Formula; Case; Functional; Remark; Mean ICOHP of the intact back bonds to Ga before the modification (surface O bonded to 1 H of the added atoms) [eV]; Mean ICOHP of the intact back bonds to Ga after the modification (surface O bonded to 1 H of the added atoms) [eV]
a rearranged form of bare β-Ga2O3(010), after adsorbing 2.9 HBr per nm²; 1.37 nm² cell; r2SCAN+rVV10; from a provisional projection; -6.89; -4.69